Interstitial Zn in hexagonal La2O3 [P-3m1] was studied in r²SCAN, where its distance from the Zn atom to its nearest neighbour, O (charge +2) equals 1.96 Å, its distance from the Zn atom to its nearest neighbour, O (charge -3) equals 2.08 Å and its distance from the Zn atom to its nearest neighbour, O (charge -4) equals 2.16 Å.
gaseous CH2Cl2 (name: dichloromethane) was studied in ωB97M-V without VV10//ωB97X-D3(BJ), where its dipole moment equals 1.62 D and its mean static electronic polarizability equals 6.47 Å³.
Within r2SCAN+rVV10, the reaction 1/2 H2(g) → H(surface) on Ir(100) surface carrying 27.2 adsorbed hydrogen atoms per nm², with no termination before adsorption (in-plane supercell area: 1.18 nm2) (remark: this method missed its lab check) is found to have a mean reaction energy (from zero up to this coverage) of -0.58 eV and a mean reaction energy (from 20.4 per nm² up to this coverage) of -0.21 eV.
zinc blende Ga0.75Sc0.25N with Y on 2.08% of the cation sites (stress-free, one quasi-random Ga35Sc12YN48 cell) was studied in HSE06 on r2SCAN+rVV10 geometries (remark: not checked against measurements), where its highest filled level relative to the wurtzite phase's (aligned at the anions) equals -0.14 eV and its lowest empty level relative to the wurtzite phase's (aligned at the anions) equals -0.21 eV.